When MgOs$_{2}$O$_{6}$ (P4$_{2}$/mnm) is calculated with r2SCAN, the calculated density is 8.55 g/cm3, the decomposition energy (negative if stable) is -74 meV per atom and the crystal binding energy relative to isolated atoms is 5.47 eV per atom. When the (100) face of BeAl$_{2}$O$_{4}$ (Fd-3m) is calculated with r2SCAN, the surface energy γ is 1.59 J/m².